Computed values

sodium fluoride (100) [Fm-3m]/tin dioxide (100) [P4₂/mnm] interface | r²SCAN+rVV10 with HSE06 band edges | valence-band edge of NaF above that of SnO₂ -1.75 eV | conduction-band edge of NaF above that of SnO₂ 4.23 eV
Bi₂OS₂ (001) [P4/nmm]/magnesium selenide (100) [Fm-3m] interface | r²SCAN+rVV10 with HSE06 band edges | valence-band edge of Bi₂OS₂ above that of MgSe -0.160 eV | conduction-band edge of Bi₂OS₂ above that of MgSe -1.76 eV
C2/m BaBiO3(20-1) on P-3m1 PtS2(0001) | r²SCAN+rVV10 with HSE06 band edges | valence-band edge of BaBiO₃ above that of PtS₂ 0.607 eV | conduction-band edge of BaBiO₃ above that of PtS₂ -0.00483 eV
cadmium selenide (10-10) [P6₃mc]/cadmium sulfide (111)A [F-43m] interface | r²SCAN+rVV10 with HSE06 band edges | valence-band edge of CdSe above that of CdS 0.610 eV | conduction-band edge of CdSe above that of CdS -0.0424 eV
I41/amd TiO2(112) on Pa-3 RuS2(100) | r²SCAN+rVV10 with HSE06 band edges | valence-band edge of TiO₂ above that of RuS₂ -2.23 eV | conduction-band edge of TiO₂ above that of RuS₂ -0.390 eV
magnesium germanide (110) [Fm-3m]/antimony trisulfide (100) [Pnma] interface, fit 2 | r²SCAN+rVV10 with HSE06 band edges | valence-band edge of Mg₂Ge above that of Sb₂S₃ 0.871 eV | conduction-band edge of Mg₂Ge above that of Sb₂S₃ -0.493 eV
barium zirconate (100) [Pm-3m]/silicon (110) [Fd-3m] interface, fit 2 | r²SCAN+rVV10 with HSE06 band edges | valence-band edge of BaZrO₃ above that of Si -2.41 eV | conduction-band edge of BaZrO₃ above that of Si 1.16 eV
lanthanum scandate (001) [Pnma]/barium stannate (110) [Pm-3m] interface | r²SCAN+rVV10 with HSE06 band edges | valence-band edge of LaScO₃ above that of BaSnO₃ 0.464 eV | conduction-band edge of LaScO₃ above that of BaSnO₃ 3.72 eV